Compound & Space group & System & Functional & Remark & Result \\
\hline
MgZnBi intermetallic & - & neutral magnesium-on-bismuth antisite (MgBi) in a sheet, 24-atom supercell & DFT-r2SCAN & - & height between the outermost atoms 4.733 Å; mean outward shift of the defect site's first shell of neighbours -0.097 Å; largest shift of a host atom 0.264 Å \\
H3OBr & R3m & sheet, 2 monolayers & HSE06+D3 & - & height between the outermost atoms 4.251 Å; mean spacing of the layers 3.250 Å \\
SbSe2 & - & neutral Sb-on-Se antisite in a sheet, 48-atom cell & DFT-r2SCAN & - & height between the outermost atoms 4.086 Å; mean outward shift of the defect site's first shell of neighbours 0.210 Å; largest shift of a host atom 1.185 Å \\
strontium trisulfide & - & (100) film, ca. 13 Å thick, outermost sulfur exchanged for oxygen & DFT-PBEsol & doubtful: the cells may differ in a second way, such as a distortion that only some of them made, so their differences needn't come from the stated change & height between the outermost atoms 11.61 Å \\
BiSbSeTe2 & - & bromine incorporated on the tellurium sublattice (BrTe) (next to 3 Bi) in a sheet, 12.5% Br-doped & DFT-r2SCAN & - & height between the outermost atoms 7.052 Å; mean distance from the doped site to its 3 nearest neighbours 3.066 Å; change in area per atom 1.773 % \\
niobium molybdenum selenide (NbMo2Se6) & - & neutral niobium-on-molybdenum antisite (NbMo) (site 2 of 2) in a sheet, 27-atom supercell & DFT-r2SCAN & - & height between the outermost atoms 3.375 Å; mean outward shift of the defect site's first shell of neighbours 0.038 Å; largest shift of a host atom 0.060 Å \\
Pt2Se3Te & - & neutral vacancy on the platinum sublattice (VPt) (next to 5 Se and 1 Te) in a sheet, 24-atom supercell & r2SCAN+D3(BJ) & - & height between the outermost atoms 8.227 Å \\
VCdI4 & - & neutral Cd vacancy in a sheet, 36-atom cell & DFT-r2SCAN & - & height between the outermost atoms 3.367 Å; mean outward shift of the defect site's first shell of neighbours 0.046 Å; largest shift of a host atom 0.182 Å \\